DFT results

## V-phase Sc2AlSi2 (100) surface, t_film = 16.4 Å
PBEsol results
work function Φ: 3.58 eV

## Na2NiFeF7 in Imma, Ga substituting for Ni, 1 in 4
r²SCAN results
remark: not the ground state
unit-cell parameter a: 7.245 angstrom
cell length b: 10.24 angstrom
c-axis lattice parameter: 7.386 angstrom
average distance from the dopant site to its 6 nearest neighbors: 1.879 angstrom
relative change in volume per atom: -0.017 %

## cubic tin(IV) oxide in Pa-3, Sn-site Lu, 1 out of 8
LDA results
net magnetic moment of the simulation cell (spin only): 1 μ_B
max. atomic spin moment m_s: 0.066 μ_B

## SrNi4In2 in I4/mcm
BEEF-vdW results
electronic DOS in a window of about ±0.4 eV centered on the Fermi energy: 0.882 states/eV per atom

## SrYCuS3 in P2_1/m
r²SCAN results
unit-cell parameter a: 8.274 angstrom
cell length b: 3.923 angstrom
c-axis lattice parameter: 8.630 angstrom

## Pb4O2SBr2 in C2/m, sheet, 1 layer
HSE12+SOC results
E_vac − E_VBM: 6.07 eV

## PdPtSb2 in P-3m1
r²SCAN+SOC results
electronic DOS in a window of about ±0.4 eV centered on the Fermi energy: 0.482 states/eV per atom

## MgPdF6 in R-3, (10-10) surface, 5.8 Å film
r²SCAN+D3(BJ)-ATM results
work function Φ: 9.63 eV

## Sc2Mn3Ge (10-10) surface in P6_3/mmc, t_film = 12.7 Å
r²SCAN results
electronic DOS in a window of about ±0.2 eV centered on the Fermi energy: 1.034 states/eV per atom
spin polarisation in the vicinity of the Fermi level: -7.49 %
max. atomic spin moment m_s: 3.767 μ_B

## AuAg5 (110) surface in P4/mmm, t_film = 8.2 Å
PBEsol results
computed E_g: 0.00 eV

## ZrTaCo4 in F-43m
HSE06 results
remark: doubtful: the average over energy may be far from the value at the Fermi level itself, and can even change the other way
electronic DOS in a window of about ±0.4 eV centered on the Fermi energy: 0.661 states/eV per atom

## La2Pt3NiAl4 in P-4m2
SCAN+rVV10 results
electronic DOS in a window of about ±0.4 eV centered on the Fermi energy: 0.690 states/eV per atom